DFT results

crystal & space group & case & functional & remark & result \\
\hline
Ru & P63/mmc & Ru vacancy at the coherent twin boundary on (10-11) & RPBE on r²SCAN geometries & not checked against measurements & E$_{seg}$ at the tighter in-plane site of the fault, negative for binding -0.677 eV \\
cubic AlAs (aluminum arsenide) & F$\bar{4}$3m, no. 216 & Si_Al at the ISF on the (111) plane, charge state +1 & HSE06 on r²SCAN geometries & not checked against measurements & dopant segregation energy at the site closest to the fault plane, taken from the side of the polar fault with the lower dopant energy, negative values meaning segregation is favored 0.039 eV; minimum segregation energy over sites near the planar fault, for the side of the polar fault on which the defect has the lower energy, negative if bound to the fault 0.006 eV \\
cubic Cu & Fm$\bar{3}$m, no. 225 & substitutional Re on the Cu site at the (111) extrinsic stacking fault & DFT (r2SCAN) & not checked against measurements & E$_{seg}$ at the site nearest the fault plane, negative for binding 0.029 eV; minimum segregation energy among sites near the fault, negative if attractive 0.008 eV \\
InAs & F-43m & Se on As's site at the intrinsic stacking fault on (111), charge +1 & PBEsol on rescaled r²SCAN geometries (VASP) & not checked against measurements; uncertain by about 0.005 eV from the potential step across the fault & dopant segregation energy at the site closest to the fault plane, taken from the side of the polar fault with the lower dopant energy, negative values meaning segregation is favored 0.000 eV; minimum segregation energy over sites near the planar fault, for the side of the polar fault on which the defect has the lower energy, negative if bound to the fault -0.007 eV \\
cubic Ir & Fm$\bar{3}$m, no. 225 & interstitial H atom at a coherent twin interface on the (111) plane & DFT (r2SCAN) & not checked against measurements & ΔE$_{seg}$, most favourable site in the fault, negative values favouring segregation -0.002 eV \\
cubic Al & Fm$\bar{3}$m, no. 225 & Hf_Al at the ISF on the (111) plane & PBEsol on rescaled r²SCAN geometries (VASP) & not checked against measurements; the reference site may not be converged & E$_{seg}$ at the site nearest the fault plane, negative for binding -0.140 eV \\
cubic Nb & Im$\bar{3}$m, no. 229 & Ta substituting for Nb at the (112) coherent twin boundary, after shear displacement parallel to the boundary plane, starting from the ideal structure & RPBE on r²SCAN geometries & not checked against measurements & E$_{seg}$ at the site nearest the fault plane, negative for binding -0.026 eV \\
hexagonal AlN (aluminum nitride) & P6$_{3}$mc, no. 186 & C_Al at the (0001) I2 stacking fault, charge state +1 & PBEsol on r²SCAN geometries & not checked against measurements & dopant segregation energy at the site closest to the fault plane, taken from the side of the polar fault with the lower dopant energy, negative values meaning segregation is favored 0.410 eV; minimum segregation energy over sites near the planar fault, for the side of the polar fault on which the defect has the lower energy, negative if bound to the fault 0.019 eV \\
hexagonal GaN (gallium nitride) & P6$_{3}$mc, no. 186 & Sn_N at the (0001) I2 stacking fault, charge state -1 & DFT (r2SCAN) & not checked against measurements & dopant segregation energy at the site closest to the fault plane, taken from the side of the polar fault with the lower dopant energy, negative values meaning segregation is favored -0.054 eV \\
cubic SiC & F$\bar{4}$3m, no. 216 & S substituting for Si at the (111) coherent twin boundary, rotation twin, q = 0 & DFT (r2SCAN) & not checked against measurements; a lower structure may be missing & E$_{seg}$ at the site nearest the fault plane, negative for binding 0.104 eV; minimum segregation energy among sites near the fault, negative if attractive 0.010 eV; Δγ per 1% of sites (dilute random solution estimate) 4.1 mJ/m² \\
Ag & Fm-3m & Co on Ag's site at the intrinsic stacking fault on (111) & RPBE on r²SCAN geometries & not checked against measurements & E$_{seg}$ at the site nearest the fault plane, negative for binding 0.065 eV; minimum segregation energy among sites near the fault, negative if attractive 0.001 eV \\
cubic intermetallic RuAl & Pm$\bar{3}$m, no. 221 & Si_Al at the (110) APB, shift vector 1/2[1$\bar{1}$1], laterally offset from the ideal fault structure & PBEsol on r²SCAN geometries & not checked against measurements & E$_{seg}$ at the site nearest the fault plane, negative for binding 0.264 eV; minimum segregation energy among sites near the fault, negative if attractive 0.020 eV \\
Nb in place of one Ti atom 1.0 Å below the Si-terminated C54-TiSi2(111) surface & - & axes a < b < c & r²SCAN+rVV10 on rescaled rev-vdW-DF2 geometries & the same calculation in rev-vdW-DF2 missed its lab check on pure metals; the clean surface is partly reconstructed; reference state: run without spin, though it may be magnetic & segregation energy E$_{seg}$ with respect to the same type of site at a depth of 4.7 Å (negative if this site is favoured) 0.16 eV \\
hexagonal Si & P6$_{3}$/mmc, no. 194 & substitutional Pb on the Si site at the I3 (T2) (0001) stacking fault, charge state 0 & r²SCAN (VASP) & not checked against measurements & E$_{seg}$ at the site nearest the fault plane, negative for binding 0.006 eV; Δγ per 1% of sites (dilute random solution estimate) 1.4 mJ/m² \\
cubic Rh & Fm$\bar{3}$m, no. 225 & Co_Rh at the ISF on the (111) plane & PBEsol on r²SCAN geometries & not checked against measurements & E$_{seg}$ at the site nearest the fault plane, negative for binding -0.097 eV \\
W & Im-3m & Zr on W's site at the coherent twin boundary on (112) & DFT (r2SCAN) & not checked against measurements & E$_{seg}$ at the site nearest the fault plane, negative for binding -0.113 eV \\
Pt & Fm-3m & Zr on Pt's site at the coherent twin boundary on (111) & DFT (r2SCAN) & not checked against measurements & E$_{seg}$ at the site nearest the fault plane, negative for binding -0.047 eV; minimum segregation energy among sites near the fault, negative if attractive -0.108 eV \\
one sulfur atom incorporated on the cobalt sublattice of CoSi at 0.9 Å below the Co/Si-terminated (100) face & - & off-site relaxation of S & RPBE on rescaled rev-vdW-DF2 geometries & the same calculation in rev-vdW-DF2 missed its lab check on pure metals; metastable, as the impurity lies lower away from the site & segregation energy E$_{seg}$ with respect to the same type of site at a depth of 4.3 Å (negative if this site is favoured) -4.16 eV \\
hexagonal TaSi$_{2}$ (tantalum silicide) & P6$_{2}$22, no. 180 & N_Si at the (0001) stacking fault, displacement vector 1/6[2$\bar{1}$$\bar{1}$0] & DFT (r2SCAN) & not checked against measurements; the reference site may not be converged; a lower structure may be missing & E$_{seg}$ at the site nearest the fault plane, negative for binding -0.063 eV; minimum segregation energy among sites near the fault, negative if attractive -0.802 eV; Δγ per 1% of sites (dilute random solution estimate) -11.0 mJ/m² \\
hexagonal InN (indium nitride) & P6$_{3}$mc, no. 186 & Ge_N at the (0001) I2 stacking fault, charge state -1 & PBEsol on r²SCAN geometries & not checked against measurements & dopant segregation energy at the site closest to the fault plane, taken from the side of the polar fault with the lower dopant energy, negative values meaning segregation is favored -0.069 eV \\
cubic GaP (gallium phosphide) & F$\bar{4}$3m, no. 216 & Ge substituting for P at the (111) coherent twin boundary, rotation twin, q = -1 & r²SCAN (VASP) & not checked against measurements; uncertain by about 0.005 eV from the potential step across the fault & dopant segregation energy at the site closest to the fault plane, taken from the side of the polar fault with the lower dopant energy, negative values meaning segregation is favored 0.001 eV; minimum segregation energy over sites near the planar fault, for the side of the polar fault on which the defect has the lower energy, negative if bound to the fault -0.001 eV \\
hexagonal ZnO (zinc oxide) & P6$_{3}$mc, no. 186 & substitutional Hg on the Zn site at the (11$\bar{2}$0) prismatic stacking fault, 1/2[1$\bar{1}$01] translation, in the 0 charge state & HSE06 on r²SCAN geometries & not checked against measurements & E$_{seg}$ at the site nearest the fault plane, negative for binding -0.342 eV \\
Ti in place of one Si atom in the top plane of the Si-terminated IrSi(011) surface & - & axes b < a < c & rev-vdW-DF2 & this method missed its lab check on pure metals; reference state: a whole plane shifted sideways, so it may depend on the slab's size & segregation energy E$_{seg}$ with respect to the same type of site at a depth of 4.5 Å (negative if this site is favoured) 0.02 eV \\
Cl_Si defect 0.4 Å beneath the Sc-terminated (010) surface of ScSi & - & axes c < a < b, Cl relaxes off the site & BEEF-vdW on rescaled rev-vdW-DF2 geometries & the same calculation in rev-vdW-DF2 missed its lab check on pure metals; reference state: run without spin, though it may be magnetic & segregation energy E$_{seg}$ with respect to the same type of site at a depth of 5.4 Å (negative if this site is favoured) -2.28 eV \\